First-principles data

Formula & Symmetry & Case & Theory & Remark & Result \\
\hline
alpha-quartz SiO2 & P3221 & As on Si's site next to F on O's site, charge -2 & r²SCAN & such values missed their lab check & O 1s binding energy shift relative to defect-free bulk in the initial-state approximation (single atom 2.4 Å from the defect centre) -3.00 eV; O 1s binding energy shift relative to defect-free bulk in the initial-state approximation (single atom 2.5 Å from the defect centre) -1.79 eV; O 1s binding energy shift relative to defect-free bulk in the initial-state approximation (single atom 2.7 Å from the defect centre) -1.86 eV; O 1s binding energy shift relative to defect-free bulk in the initial-state approximation (single atom 3.5 Å from the defect centre) -1.34 eV; O 1s binding energy shift relative to defect-free bulk in the initial-state approximation (single atom 3.6 Å from the defect centre) -1.98 eV; initial-state ΔBE(O 1s) w.r.t. perfect crystal (one atom at r = 3.8 Å from defect center, 3rd highest value of 3 site types at this r) -2.24 eV \\
amorphous Al2O3 with 7.2 OH per nm² & - & reaction OH* + BuCCH → C6H9* + H2O (BuCCH = 1-hexyne), 1.11 nm² cell, gas at 10 Pa & transition-state theory on HSE06-D3(BJ)//r²SCAN+rVV10 & r2SCAN+rVV10 missed its lab check on sticking probabilities; includes a surface proton's move; one patch of a glass that a learned potential made; the slab has a lower form & Arrhenius activation energy of the reaction from the adsorbed state at 250 °C 1.17 eV; decadic logarithm of the rate coefficient in s⁻¹ for reaction out of the adsorbed state at 250 °C -0.1 \\
cubic zinc telluride & F-43m, #216 & nickel on the zinc site (Ni_Zn) & DD-RSH-CAM & spin-orbit coupling matters here, and is left out; less sure for a partly filled d or f shell; this method missed its lab check & (0/−) acceptor level above the valence band 2.21 eV; (0/−) acceptor level below the conduction band 0.59 eV \\
aqueous cleavage of the Ge-O bond of Ge(OH)3-OSiH3 (a cluster model of SiGe's oxide) by water (helped by NH3) & - & 3 extra explicit H2O, [etchant] = 1 M, associative pathway & ωB97M-V/SMD//B3LYP-D4 & this method missed its lab check & reactant-complex free energy at 25 °C, referenced to the free reactants 26.2 kJ mol⁻¹; Gibbs free energy difference ΔG at 25 °C of transition state 1 (Ge-O formation accompanied by H transfer) with respect to the sum of the isolated reactants 30.4 kJ mol⁻¹; G_rel of the intermediate (adduct, 25 °C, separated reactants as reference) 8.2 kJ mol⁻¹; ΔG of TS2 vs. separated reactants (Ge–O cleavage, 25 °C) 41.4 kJ mol⁻¹; relative free energy of the product complex (PC) at 25 °C, with the sum of the isolated reactants set to zero 22.1 kJ mol⁻¹ \\
wz-GaN with a cation-site Nd concentration of 4.17% & - & fully relaxed, single Ga46Nd2N48 SQS & HSE06 & the same calculation in r2SCAN+rVV10 missed its lab check & ε∞ (E ⊥ c) 5.24; electronic dielectric constant along [0001] 5.36 \\
monoclinic IGZO & P2/m, #10 & nitrogen on the oxygen site (N_O), Cs-symmetry configuration with q = 0, row-wise Ga–Zn order & RPBE at r²SCAN's lattice & - & ⟨d(N–Ga)⟩ over 2 Ga neighbors of the defect N 1.912 Å \\
MoOI4* → MoI4* + O* on Mo(321) & - & - & harmonic transition-state theory on RPBE//rev-vdW-DF2 & only an estimate, as no saddle converged; further bonds break past the saddle & base-10 logarithm of the forward reaction rate constant in s⁻¹ at 200 °C 11.5; base-10 logarithm of the forward reaction rate constant in s⁻¹ at 300 °C 11.7; base-10 logarithm of the forward reaction rate constant in s⁻¹ at 400 °C 11.8; log10(k_rev/s⁻¹) at 300 °C, per site at unit coverages 8.5; reactive sticking coefficient at 300 °C (log10) 0.0 \\
the gas-phase ligand exchange WF6 + Al(N(CH3)2)3 → W(N(CH3)2)F5 + Al(N(CH3)2)2F & - & - & ωB97X-D3(BJ) & - & molar reaction entropy Δ_rS at T = 298 K and p = 1 bar 42.6 J/(mol K); ΔZPE_rxn -0.1 kJ mol⁻¹ \\